compound, symmetry, theory, result
monoclinic Pd6AgAu, #12, r2SCAN, size of the spin moment per palladium atom with spin-orbit interaction included 0.22 Bohr magnetons; net spin moment with SOC 1.32 μB per formula unit
orthorhombic PuRuSi, #62, r2SCAN, size of the spin moment per plutonium atom with spin-orbit interaction included 4.31 Bohr magnetons; size of the spin moment per ruthenium atom with spin-orbit interaction included 0.17 Bohr magnetons
monoclinic PbCu4(SeO3)4Br2, #15, r2SCAN+U, size of the spin moment per copper atom with spin-orbit interaction included 0.71 Bohr magnetons
tetragonal MnPt3Zn4, #139, r2SCAN, size of the spin moment per manganese atom with spin-orbit interaction included 3.88 Bohr magnetons; net spin moment with SOC 3.72 μB per formula unit
trigonal Pd2Pt3Ag, #164, r2SCAN, size of the spin moment per palladium atom with spin-orbit interaction included 0.00 Bohr magnetons; size of the spin moment per platinum atom with spin-orbit interaction included 0.00 Bohr magnetons; net spin moment with SOC 0.00 μB per formula unit
monoclinic BaCoTeO6, #5, r2SCAN+U, size of the spin moment per cobalt atom with spin-orbit interaction included 0.96 Bohr magnetons
monoclinic K2U2TiS6, #12, r2SCAN+rVV10, size of the spin moment per uranium atom with spin-orbit interaction included 2.01 Bohr magnetons; size of the spin moment per titanium atom with spin-orbit interaction included 0.95 Bohr magnetons; net spin moment with SOC 5.77 μB per formula unit
trigonal Rb3Na2HgF9, #164, r2SCAN, size of the spin moment per mercury atom with spin-orbit interaction included 0.52 Bohr magnetons; net spin moment with SOC 1.96 μB per formula unit
Li3PdPu2Se6, C2/m, r2SCAN, size of the spin moment per palladium atom with spin-orbit interaction included 0.35 Bohr magnetons; size of the spin moment per plutonium atom with spin-orbit interaction included 4.55 Bohr magnetons
orthorhombic Y2CoIrGa, #44, r2SCAN, size of the spin moment per cobalt atom with spin-orbit interaction included 1.23 Bohr magnetons; net spin moment with SOC 1.00 μB per formula unit
MnW3(PO4)6, R3, r2SCAN+U, size of the spin moment per manganese atom with spin-orbit interaction included 4.20 Bohr magnetons; net spin moment with SOC 6.84 μB per formula unit
LaFe4Sb12, Im-3, r2SCAN, size of the spin moment per iron atom with spin-orbit interaction included 1.14 Bohr magnetons
TaVMn4, F-43m, r2SCAN, size of the spin moment per vanadium atom with spin-orbit interaction included 1.78 Bohr magnetons; size of the spin moment per manganese atom with spin-orbit interaction included 2.47 Bohr magnetons
HfMnZn17, R3m, r2SCAN, size of the spin moment per manganese atom with spin-orbit interaction included 4.20 Bohr magnetons; net spin moment with SOC 4.26 μB per formula unit
monoclinic La2AgSn, #11, r2SCAN, size of the spin moment per lanthanum atom with spin-orbit interaction included 0.18 Bohr magnetons; net spin moment with SOC 1.00 μB per formula unit
TlCuPaTe3, Cmcm, r2SCAN+rVV10, size of the spin moment per protactinium atom with spin-orbit interaction included 0.96 Bohr magnetons
monoclinic Ca2TaVO6, #14, r2SCAN+U, size of the spin moment per vanadium atom with spin-orbit interaction included 1.49 Bohr magnetons
orthorhombic Mg2CoIrP2, #72, r2SCAN, size of the spin moment per cobalt atom with spin-orbit interaction included 0.98 Bohr magnetons
tetragonal NbCoAu, #107, r2SCAN, size of the spin moment per cobalt atom with spin-orbit interaction included 1.37 Bohr magnetons
rhombohedral Hf2VMn3, #166, r2SCAN, size of the spin moment per hafnium atom with spin-orbit interaction included 0.60 Bohr magnetons; size of the spin moment per vanadium atom with spin-orbit interaction included 1.82 Bohr magnetons; size of the spin moment per manganese atom with spin-orbit interaction included 2.71 Bohr magnetons; net spin moment with SOC 3.79 μB per formula unit
monoclinic Sc3IBr7, #8, r2SCAN+rVV10, size of the spin moment per scandium atom with spin-orbit interaction included 0.22 Bohr magnetons; net spin moment with SOC 1.00 μB per formula unit
rhombohedral Ca3NpO6, #148, r2SCAN, size of the spin moment per neptunium atom with spin-orbit interaction included 0.95 Bohr magnetons
monoclinic CsNp2O7, #10, r2SCAN, size of the spin moment per neptunium atom with spin-orbit interaction included 0.38 Bohr magnetons
monoclinic Rb2CrSnF6, #12, r2SCAN+U, size of the spin moment per chromium atom with spin-orbit interaction included 3.13 Bohr magnetons
CaBiRuO6, P-31c, r2SCAN, size of the spin moment per ruthenium atom with spin-orbit interaction included 1.44 Bohr magnetons
VPd2Pt, P21/m, r2SCAN, size of the spin moment per vanadium atom with spin-orbit interaction included 1.18 Bohr magnetons
KMgPuCl6, P-31c, r2SCAN+U, size of the spin moment per plutonium atom with spin-orbit interaction included 4.56 Bohr magnetons; net spin moment with SOC 4.86 μB per formula unit
tetragonal Ni9Pt2Cu, #123, r2SCAN, size of the spin moment per platinum atom with spin-orbit interaction included 0.37 Bohr magnetons; net spin moment with SOC 7.51 μB per formula unit
rhombohedral CaCr2HfO6, #146, r2SCAN+U, size of the spin moment per chromium atom with spin-orbit interaction included 2.41 Bohr magnetons
trigonal NaPbCrCl6, #163, r2SCAN+U+rVV10, size of the spin moment per chromium atom with spin-orbit interaction included 2.74 Bohr magnetons; net spin moment with SOC 3.00 μB per formula unit
tetragonal UCuAsN, #129, r2SCAN, size of the spin moment per uranium atom with spin-orbit interaction included 0.97 Bohr magnetons; net spin moment with SOC 0.96 μB per formula unit
VSn2, I4/mcm, r2SCAN, size of the spin moment per vanadium atom with spin-orbit interaction included 2.08 Bohr magnetons